DFT results

With PBEsol ΔSCF on r²SCAN+rVV10 geometries, we obtain for a surface W atom (bonded to H and 10 W, and to C of the adsorbate; level with the adsorbate-free surface's top heavy atom) beside the adsorbed product of the step Cu(acac)2 → Cu(acac)* + acac* on bare W(110) (coverage 0.88 per nm²) (remark: its lab check passed, but had no case like this; the product may have lower forms) a core-level W 4f7/2 binding energy (from the Fermi level, calibrated to one measured line) of 31.18 eV and a core-level W 4f7/2 binding-energy shift (relative to the substrate's own line) of -0.21 eV.